Computed values

formula	space group	functional	result
tetragonal EuBa$_2$O$_3$Br	P4/nmm	r2SCAN meta-GGA	magnetization 0.46 T
SnS	P-1	r²SCAN+rVV10	density of states effective mass of holes 0.53 m₀; VB effective density of states at 300 K 9.8e+18 cm⁻³; energy offset between the first and second valence bands 0.63 eV